Computed values

## a single Al adatom at an A step (with a square microfacet), with In in every second site of its edge, of Al(111)
transition-state theory on RPBE with r2SCAN+rVV10's prefactor results
remark: the same calculation in r2SCAN+rVV10 missed its lab check on barriers; the adatom is metastable, as it's lower once it enters or rearranges the surface; the added element's arrangement is assumed; only a scale, as the barrier is under 3 kT
rate per path of hopping on the terrace (25 °C): 3.5e+11 s⁻¹
rate per path of hopping on the terrace (100 °C): 5.5e+11 s⁻¹
rate per path of hopping on the terrace (250 °C): 9.3e+11 s⁻¹
rate per path of hopping on the terrace (400 °C): 1.3e+12 s⁻¹

## isolated Mn adatom at the B-type step (triangular microfacet) on Au(111)
transition-state theory on RPBE with r2SCAN+rVV10's prefactor results
remark: the same calculation in r2SCAN+rVV10 missed its lab check on barriers; the adatom is metastable, as it's lower once it enters or rearranges the surface; only a scale, as the barrier is under 3 kT
rate per path of hopping on the terrace (250 °C): 2.4e+11 s⁻¹
rate per path of hopping on the terrace (400 °C): 3.9e+11 s⁻¹

## lone iridium adatom at a B step on Ir(111) whose edge has zinc in every second site
transition-state theory on PBEsol with r2SCAN+rVV10's prefactor results
remark: the same calculation in r2SCAN+rVV10 missed its lab check on barriers; the adatom is metastable, as it's lower once it enters or rearranges the surface; the added element's arrangement is assumed
rate per path of hopping on the terrace (25 °C): 220000 s⁻¹

## a single Cr adatom at a B step (with a triangular microfacet) of Rh(111)
transition-state theory on RPBE with PBEsol's prefactor results
remark: the same calculation in r2SCAN+rVV10 missed its lab check on barriers; the search for paths was incomplete; a saddle lies slightly off the traced path; only a scale, as the barrier is under 3 kT
rate per path of hopping on the terrace (250 °C): 1.8e+11 s⁻¹
rate per path of hopping on the terrace (400 °C): 3.2e+11 s⁻¹

## single manganese adatom at an A-type step, with its square microfacet, on Cu(111)
transition-state theory on PBEsol with r2SCAN+rVV10's prefactor results
remark: the same calculation in r2SCAN+rVV10 missed its lab check on barriers; only a scale, as the barrier is under 3 kT
rate per path of hopping on the terrace (25 °C): 4.2e+11 s⁻¹
rate per path of hopping on the terrace (100 °C): 5.5e+11 s⁻¹
rate per path of hopping on the terrace (250 °C): 7.4e+11 s⁻¹
rate per path of hopping on the terrace (400 °C): 8.8e+11 s⁻¹

## single silver adatom at an A-type step, with its square microfacet, on Hf(0001)
transition-state theory on r2SCAN+rVV10 with PBEsol's prefactor results
remark: this method missed its lab check on barriers; the slab's magnetism may be an artefact
rate per path of hopping on the terrace (25 °C): 8.6e+09 s⁻¹
rate per path of hopping on the terrace (100 °C): 2.4e+10 s⁻¹